| formula | system | functional | remark | core-level Si 2p3/2 binding energy (from the vacuum level of the adsorbate-free surface, calibrated to one measured line) [eV] | core-level Si 2p3/2 binding-energy shift (relative to the substrate's own line) [eV] |
|---|---|---|---|---|---|
| Si(100)-p(2×2) (clean, buckled dimers) | surface Si atom (bonded to 3 Si, and to O of the adsorbate; 0.4 Å below the adsorbate-free surface's top heavy atom) beside reacted Si(OEt)4 (split into C6H15O3Si (on Si) and C2H5O (on Si)), surface coverage 0.85 nm⁻² | HSE06 ΔSCF on r2SCAN+rVV10 geometries | its lab check passed, but had no case like this; other products may be lower | 105.70 | 1.41 |
| dried amorphous SiO2, with strained, exposed Si and 1.4 free OH per nm² | Si atom (in Cl3Si; bonded to 3 Cl, and to O of the surface) of reacted SiCl4 (split into Cl3Si (on O) and Cl (on Si)), coverage 0.69 per nm² | PBEsol ΔSCF on r2SCAN+rVV10 geometries | its lab check passed, but had no case like this; one small patch, and a learned potential made the glass; the surface is metastable, as it has a lower form; other products may be lower | 109.20 | 0.63 |